DFT results

| Formula | Space group | Theory | Bulk modulus B [GPa] |
|---|---|---|---|
| K1 Na1 P2 Zn2 | P-3m1, no. 164 | PET-OMAD-S+D3(BJ) (machine-learned potential) | 42 |
| Cd4 Hg1 Te6 Zn1 | P3m1, no. 156 | Stillinger-Weber (force field) | 45 |
| Al5 As1 Ga1 N5 | R3, no. 146 | DFT-PBEsol | 159 |
| Fe4Al3GaGe4 | I4mm | DFT-PBEsol | 143 |
| ScGa2AlO6 | R-3 | DFT-PBEsol | 181 |
| Ir1 Ni1 Pd1 Ta1 | I-4m2, no. 119 | MACE-MPA-0 (machine-learned potential) | 239 |
| Be1 P2 Rb4 | R-3m, no. 166 | DFT-PBEsol | 17 |
| F6 K2 Mg1 Zn1 | Fm-3m, no. 225 | PET-MAD-S 1.6 (machine-learned potential) | 82 |
| Mo1 Ta2 W2 | C2/m, no. 12 | EAM (force field) | 248 |
| VMoSi3Ge | Cm | PET-OMat-S (machine-learned potential) | 172 |
| Be2Hg2Se3S | Pm | optPBE-vdW | 57 |
| Al1 La1 Mg1 Y1 | F-43m, no. 216 | DFT-PBEsol | 51 |
| Ag1 Au1 Ca2 O4 | C2/m, no. 12 | DFT-PBEsol | 104 |
| Ga2 In1 Sb3 | I-4m2, no. 119 | DFT-PBEsol | 48 |
| Si13C | I-4m2 | DFT-PBEsol | 101 |
| As1 P11 Sr4 | P1, no. 1 | DFT-PBEsol | 41 |